crystal  space group  functional  formation energy [eV per atom]
Hg9Te7  P3m1  r2SCAN  -0.13